Computed values

crystal  system  functional  remark  result
cleavage of the Si–C bond in Si(OH)2F-CH3, a molecular model of low-k organosilicate glass, by the HF2⁻ ion in water  direct reaction in 1 M etchant without forming an adduct, 3 extra explicit solvent waters  DLPNO-CCSD(T)/CBS//B3LYP-D4 plus ωB97M-V/SMD solvation  this method missed its lab check; the change with temperature is unreliable  base-10 logarithm of the per-bond Eyring rate in s⁻¹ at 80 °C and an etchant concentration of 1 mol L⁻¹ -10.8
Ge–Sn bond cleavage in GeF3-SnH3 (a cluster model of GeSn) by HF in aqueous solution  3 additional explicit H₂O, etchant at 1 mol L⁻¹, associative reaction path  ωB97M-V/C-PCM//B3LYP-D4  this method missed its lab check; the change with temperature is unreliable  base-10 logarithm of the per-bond Eyring rate in s⁻¹ at 80 °C and an etchant concentration of 1 mol L⁻¹ -16.8
the aqueous cleavage of the Si-C bond of Si(CH3)3-CH3 (a cluster model of a low-k organosilicate) by HF  3 further explicit waters, etchant at 1 mol/L, direct path with no adduct  DLPNO-CCSD(T)/CBS//B3LYP-D4 plus ωB97M-V/SMD solvation  this method missed its lab check; the change with temperature is unreliable  base-10 logarithm of the per-bond Eyring rate in s⁻¹ at 80 °C and an etchant concentration of 1 mol L⁻¹ -14.0
the aqueous cleavage of the Ge-H bond of Ge(GeH3)3-H (a cluster model of germanium) by HF  3 further explicit waters, etchant at 1 mol/L, direct path with no adduct  PBE0-D3(BJ)/SMD//B3LYP-D4  this method missed its lab check; the change with temperature is unreliable; ωB97M-V's barriers for Ge and SiGe are far above those from measured etch rates  base-10 logarithm of the per-bond Eyring rate in s⁻¹ at 80 °C and an etchant concentration of 1 mol L⁻¹ -9.8
Si(GeH3)2(OH)-H + HO2⁻ reaction (Si-H oxidation in water, cluster model of SiGe)  3 extra explicit H2O, [etchant] = 1 M, multistep oxidation pathway  r²SCAN-D4/SMD//B3LYP-D4  this method missed its lab check; the change with temperature is unreliable  base-10 logarithm of the per-bond Eyring rate in s⁻¹ at 80 °C and an etchant concentration of 1 mol L⁻¹ 7.1
Ge-Ge bond cleavage in GeH(GeH3)2-GeH3 (a cluster model of germanium) by OH⁻ in aqueous solution  direct reaction in 1 M etchant without forming an adduct, 3 extra explicit solvent waters  r²SCAN-D4/SMD//B3LYP-D4  this method missed its lab check; the change with temperature is unreliable; ωB97M-V's barriers for Ge and SiGe are far above those from measured etch rates  base-10 logarithm of the per-bond Eyring rate in s⁻¹ at 80 °C and an etchant concentration of 1 mol L⁻¹ -3.4
reaction of H3O⁺(aq) with the SiO2 model cluster Si(OH)3-OSi(OH)3 that hydrolyzes the Si–O bond  no further explicit waters, etchant at 1 mol/L, associative path  DLPNO-CCSD(T)/CBS//B3LYP-D4 plus ωB97M-V/SMD solvation  this method missed its lab check; the change with temperature is unreliable; with so few waters the separated reactants lie too high, so the etchant seems too reactive  base-10 logarithm of the per-bond Eyring rate in s⁻¹ at 80 °C and an etchant concentration of 1 mol L⁻¹ -0.6; base-10 logarithm of the per-bond Eyring rate in s⁻¹ at 160 °C and an etchant concentration of 1 mol L⁻¹ 1.8
the aqueous cleavage of the Zn-O bond of Zn(OH)(H2O)2-OZn(OH)(H2O)2 (a cluster model of an oxide of In, Ga, Zn or Sn, such as IGZO or ITO) by HF2⁻ with NH4⁺  3 further explicit waters, etchant at 1 mol/L, its parts already together, a path on which the metal first binds the new group  ωB97M-V/C-PCM//B3LYP-D4  this method missed its lab check; the change with temperature is unreliable; the metal has fewer neighbors than in many solids, so may react far more easily than its film; the metal may hold too few waters; ωB97M-V's barriers on metals are below measured ones; forms with a further bridge, which can be much lower, were left out  log₁₀(k_TST/s⁻¹) per bond (80 °C, [preassociated etchant] = 1 M) 6.0
aqueous oxidation of the Si-C bond of Si(OH)3-CH2SiH3 (a cluster model of SiC or SiCO) by H2O2 with F⁻  3 extra waters included explicitly, relative to the preassociated etchant at 1 M, multistep oxidation path  ωB97M-V/C-PCM//B3LYP-D4  this method missed its lab check; the change with temperature is unreliable  log₁₀(k_TST/s⁻¹) per bond (80 °C, [preassociated etchant] = 1 M) -11.7
Si-Si cleavage by F⁻(aq) in SiGeSn modeled as the Si(SiH3)(SnH3)(OH)-SiH3 cluster  3 additional explicit H₂O, etchant at 1 mol L⁻¹, associative reaction path  r²SCAN-D4/SMD//B3LYP-D4  this method missed its lab check; the change with temperature is unreliable  base-10 logarithm of the per-bond Eyring rate in s⁻¹ at 80 °C and an etchant concentration of 1 mol L⁻¹ 0.4
wet-chemical Si-H bond oxidation by aqueous H2O2 in a Si(SiH3)2F-H cluster representing silicon  3 extra explicit H2O, [etchant] = 1 M, multistep oxidation pathway  PBE0-D3(BJ)/SMD//B3LYP-D4  this method missed its lab check; the change with temperature is unreliable  base-10 logarithm of the per-bond Eyring rate in s⁻¹ at 80 °C and an etchant concentration of 1 mol L⁻¹ -2.3
aqueous oxidation of the Si-Si bond of SiH-Si at a corner of a ten-atom cage cut from silicon and capped with H, as on a (111) face (a cluster model of silicon) by peracetic acid  single-step oxidation in 1 M etchant, 3 extra water molecules treated explicitly  LC-ωPBE-D3(BJ)/SMD//B3LYP-D4  this method missed its lab check; the change with temperature is unreliable  base-10 logarithm of the per-bond Eyring rate in s⁻¹ at 80 °C and an etchant concentration of 1 mol L⁻¹ -9.7